Crystal	Space group	Case	Functional	50% thermal conductivity accumulation frequency at 100 nm grain size [cm^-1]	90% thermal conductivity accumulation frequency at 100 nm grain size [cm^-1]
Y4Zr3O12	P-1	at 600 K	r2SCAN	79	236
monoclinic Ba<sub>2</sub>HOAt	C2/m, monoclinic	at 600 K	r2SCAN+rVV10	44	342
monoclinic strontium gallium phosphide Sr<sub>3</sub>Ga<sub>2</sub>P<sub>4</sub>	C2/c, monoclinic	at 600 K	r2SCAN	47	132
tetragonal cadmium sulfide CdS	P4<sub>2</sub>/mnm, tetragonal	at 300 K	r2SCAN+rVV10	45	124